Computed values

BaVAsO6 (P312, #149); DFT (LDA); hole effective mass (harmonic mean over directions) 1.780 m_0
KHSe (P21/m, #11), at the lattice parameters of RbHSe; BEEF-vdW; Debye temperature from elastic wave velocities 143.8 K
β-MoGe2 (I4/mmm), +1.2% biaxial strain in the (100) plane; DFT (r2SCAN); density of states within about 0.2 eV of the Fermi energy 0.189 states/eV per atom; avg. Fermi velocity vF 4.043 10⁵ m/s; strain energy 5.052 meV atom⁻¹; average of the two in-plane principal stresses (tension taken as positive) 4.374 GPa
AuAgCu2In intermetallic (R3m, #160); MACE-MPA-0 (machine-learned potential) (remark: without LO-TO splitting); ω_max(Γ) 188 cm^-1
Cu2InSn intermetallic (Pmc21, #26); r²SCAN+SOC (remark: doubtful); density of states within about 0.2 eV of the Fermi energy 0.325 states/eV per atom
beryllium mercury zinc telluride BeHg2ZnTe4 (P-4m2, #115); DFT (r2SCAN); hole effective mass (harmonic mean over directions) 0.147 m_0; G_VRH 20.21 GPa; aggregate Young's modulus Y (VRH) 53.00 GPa; single-crystal elastic constant C11 77.26 GPa; single-crystal elastic constant C12 23.40 GPa
Hg2Be3SSe4 (R3m); DFT (r2SCAN); hole effective mass (harmonic mean over directions) 0.264 m_0
Ag2Sn2SiGeSe8 (C2, #5), (010) in-plane biaxial strain of -2%; hybrid DFT (HSE06); calculated Eg 0.0 eV
magnesium silver zirconium selenide MgAg2ZrSe4 (I-4, #82), (001) in-plane biaxial strain of +1.2%; AM05; hole effective mass (harmonic mean over directions) 1.064 m_0
manganese aluminum lead oxide MnAl2PbO6 (R3, #146); MACE-MPA-0 (machine-learned potential) (remark: not the ground state); bulk elastic modulus 159 GPa
FeCoPdNi intermetallic (P2/m, #10), (001) in-plane biaxial strain of +1%; EAM (force field); average volume per atom 12 Å3/atom
magnesium yttrium oxide Mg2Y2O5 (P63/mmc, #194); DFT (PBEsol) (remark: doubtful); hole effective mass (harmonic mean over directions) 1.468 m_0
CsNaInBi (R3m); PET-OMat-S (machine-learned potential); lowest optical-branch frequency at the BZ center (negative for an imaginary mode) 36.30 cm^-1
Mn2CoN (P-6m2); SevenNet-0 (machine-learned potential); lowest optical-branch frequency at the BZ center (negative for an imaginary mode) 86.33 cm^-1
YNiCu intermetallic (Pmma, #51), (100) in-plane biaxial strain of -1%; DFT (LDA); density of states within about 0.2 eV of the Fermi energy 0.654 states/eV per atom; strain energy 1.092 meV atom⁻¹; average of the two in-plane principal stresses (tension taken as positive) -0.941 GPa
Sc6O6SeS2 (P-31m); r²SCAN50; calculated Eg 5.6 eV
Sr2YBiO2Te3 (Cm, #8), (001) in-plane biaxial strain of +1.2%; DFT (r2SCAN); calculated Eg 2.2 eV
Mo8Cr intermetallic (I4/mmm, #139); DFT (PBEsol); single-crystal elastic constant C33 483.9 GPa; single-crystal elastic constant C44 102.7 GPa; polycrystalline Poisson's ratio ν (Hill average) 0.308; longitudinal acoustic velocity (polycrystalline average) 6.593 km s⁻¹; shear sound speed (polycrystalline) 3.470 km s⁻¹; Debye temperature from elastic wave velocities 469.5 K
B2Al2NP3 (P3m1, #156); DFT (r2SCAN); bulk elastic modulus 136 GPa
Ta2NbW8 intermetallic (C2/m, #12), under 6 GPa pressure; optPBE-vdW; average volume per atom 16 Å3/atom
Au8Ag3 intermetallic (C2/m, #12), (001) in-plane biaxial strain of -1.5%; DFT (PBEsol); density of states within about 0.4 eV of the Fermi energy 0.272 states/eV per atom; strain energy 3.334 meV atom⁻¹; average of the two in-plane principal stresses (tension taken as positive) -2.051 GPa
CaPdPO6 (P312, #149); BLYP; average volume per atom 12 Å3/atom
ordered Hf0.75Ti0.25S2 (R-3m, #166); TASK; me* 0.66 m_0
platinum copper oxide PtCuO2 (P2/m, #10); DFT (PBEsol); average volume per atom 12 Å3/atom